Computed values

| Formula | Symmetry | Case | experiment | Method | Result |
|---|---|---|---|---|---|
| chalcopyrite GaCuSe2 (110) | - | slab thickness = 10.1 Å | GaCuSe2 (I-42d): electron affinity = 4 eV | optB86b-vdW | electron affinity 4.46 eV |
| CoTiZrSi2 | I-4m2 | hafnium incorporated on the zirconium sublattice (Hf_{Zr}), 1 out of 5 | - | PBEsol | lattice constant a 3.756 Å; lattice constant c 10.58 Å; mean distance from the doped site to its 16 nearest neighbours 3.065 Å; change in volume per atom -0.233 % |